Simulation summary

HISS predicts that C on O's site next to a vacancy of O in β-Ga2O3 [C2/m] (on the O site with 3 Ga neighbours at a mean 1.91 Å and the O site with 4 Ga neighbours at a mean 2.01 Å, net spin 0 μB at charge +2 and 1 μB at charge +1, in a metastable form at charge +2) (remark: one charge is never the lowest (negative U); the host also self-traps holes; such values missed their lab check) has an emission FWHM at 0 K for hole capture in charge state +1 of 0.53 eV.
HSE predicts that a Ti–N defect pair (Ti_{Hf}–N_{i}) in baddeleyite-type HfO2 (spin magnetic moments of 1 and 0 μB in charge states -2 and -3, respectively, metastable in charge state -2) (remark: one charge is never the lowest (negative U); the same atoms are lower as another defect; such values missed their lab check) has an emission FWHM at 0 K for electron capture in charge state -2 of 0.48 eV.